DFT results

Q: What does RPBE give for Ta self-diffusion along the Σ5 (310)[001] symmetric tilt grain boundary in bcc Ta (remark: the same calculation in r2SCAN missed its lab check)?
A: The activation energy including any defect formation (along [001]) is 1.74 eV, the activation energy including any defect formation (along [1-30]) is 1.74 eV and the activation energy in the easiest direction minus the bulk's is -1.84 eV.

Task: estimate the RPBE result for C diffusion along the bcc Nb Σ3[1-10](111) STGB (remark: the same calculation in r2SCAN missed its lab check; a lower structure of the clean boundary exists).
Answer: activation energy including any defect formation (along [1-10]) 1.27 eV, activation energy including any defect formation (along [11-2]) 1.31 eV, activation energy in the easiest direction minus the bulk's -0.08 eV and activation energy in the easiest direction minus the bulk's, plus the segregation energy -0.56 eV

Q: What does r2SCAN give for Al self-diffusion in bulk Al (remark: this method missed its lab check)?
A: The activation energy including any defect formation is 1.52 eV.

Task: estimate the r2SCAN result for intergranular sulfur diffusion along the Σ3(111)[1-10] symmetrical tilt boundary in fcc copper (remark: this method missed its lab check).
Answer: activation energy including any defect formation (along [1-10]) 1.47 eV, activation energy including any defect formation (along [11-2]) 1.47 eV, activation energy in the easiest direction minus the bulk's 0.00 eV and activation energy in the easiest direction minus the bulk's, plus the segregation energy -0.01 eV

Q: What does PBEsol give for grain boundary diffusion of Ge along the Σ7 (321)[-111] symmetric tilt boundary in fcc Au (remark: the same calculation in r2SCAN missed its lab check)?
A: The activation energy including any defect formation (along [-111]) is 0.94 eV and the activation energy including any defect formation (along [1-45]) is 0.94 eV.

Q: What does RPBE give for Ru self-diffusion along the coincidence interface of Ru(0001) with β-Si3N4(0001) (25:3 heterointerface supercell, azimuthal angle 30°, misfit strain of 2.6% and 2.6% accommodated in Si3N4) (remark: the same calculation in r2SCAN missed its lab check; an idealized interface)?
A: The activation energy including any defect formation (along [2-1-10]) is 2.78 eV, the activation energy including any defect formation (along [01-10]) is 2.78 eV and the activation energy in the easiest direction minus the bulk's is -2.13 eV.

Task: estimate the PBEsol result for N diffusion in fcc Rh (bulk) (remark: the same calculation in r2SCAN missed its lab check).
Answer: activation energy including any defect formation 1.40 eV

Task: estimate the r2SCAN result for Ir self-diffusion along the Σ7 (321)[-111] symmetric tilt grain boundary in fcc Ir (remark: this method missed its lab check).
Answer: activation energy including any defect formation (along [-111]) 2.10 eV, activation energy including any defect formation (along [1-45]) 2.74 eV and activation energy in the easiest direction minus the bulk's -2.22 eV